Calculated properties

Compound, Space group, System, Functional, Result
VO, P6₃/mmc, temperature: 300, r2SCAN+U, "four-phonon contribution to the total scattering rate of heat-carrying phonons at 300 K (BTE, r2SCAN+U) 8.0 %; thermal-conductivity-weighted median phonon mean free path Λ_50 at 300 K (Boltzmann transport, r2SCAN with Hubbard U) 119.6 nm"
FeV2O6, C2/c, temperature: 300, r2SCAN+U, "four-phonon contribution to the total scattering rate of heat-carrying phonons at 300 K (BTE, r2SCAN+U) 32.9 %; thermal-conductivity-weighted median phonon mean free path Λ_50 at 300 K (Boltzmann transport, r2SCAN with Hubbard U) 7.3 nm"
Ni3O4, Cmmm, temperature: 300, r2SCAN+U, "four-phonon contribution to the total scattering rate of heat-carrying phonons at 300 K (BTE, r2SCAN+U) 3.6 %; thermal-conductivity-weighted median phonon mean free path Λ_50 at 300 K (Boltzmann transport, r2SCAN with Hubbard U) 59.1 nm; increase in κ_L for isotopically pure versus natural material at 300 K in r2SCAN+U 4.1 %"
MoCu₃O₆, Pa3̄, temperature: 300, r2SCAN+U, "four-phonon contribution to the total scattering rate of heat-carrying phonons at 300 K (BTE, r2SCAN+U) 17.0 %; thermal-conductivity-weighted median phonon mean free path Λ_50 at 300 K (Boltzmann transport, r2SCAN with Hubbard U) 58.8 nm"
Pd₃CuO₄, Pmna, temperature: 300, r2SCAN+U, "four-phonon contribution to the total scattering rate of heat-carrying phonons at 300 K (BTE, r2SCAN+U) 8.6 %; thermal-conductivity-weighted median phonon mean free path Λ_50 at 300 K (Boltzmann transport, r2SCAN with Hubbard U) 163.9 nm; increase in κ_L for isotopically pure versus natural material at 300 K in r2SCAN+U 8.8 %"
Fe₃OF₅, Cmmm, "temperature: 300, grain: 50", r2SCAN+U, "four-phonon contribution to the total scattering rate of heat-carrying phonons at 300 K (BTE, r2SCAN+U) 10.1 %; thermal-conductivity-weighted median phonon mean free path Λ_50 at 300 K (Boltzmann transport, r2SCAN with Hubbard U) 17.2 nm; κ_L/κ_L,bulk for 50 nm grains at 300 K (r2SCAN+U) 71 %"
Lu2Mn2O7, Fd-3m, temperature: 300, r2SCAN+U, "four-phonon contribution to the total scattering rate of heat-carrying phonons at 300 K (BTE, r2SCAN+U) 13.2 %; thermal-conductivity-weighted median phonon mean free path Λ_50 at 300 K (Boltzmann transport, r2SCAN with Hubbard U) 57.3 nm"
CuCmO2, R-3m, "temperature: 300, grain: 50", r2SCAN+U, "four-phonon contribution to the total scattering rate of heat-carrying phonons at 300 K (BTE, r2SCAN+U) 17.4 %; thermal-conductivity-weighted median phonon mean free path Λ_50 at 300 K (Boltzmann transport, r2SCAN with Hubbard U) 11.9 nm; κ_L/κ_L,bulk for 50 nm grains at 300 K (r2SCAN+U) 69 %"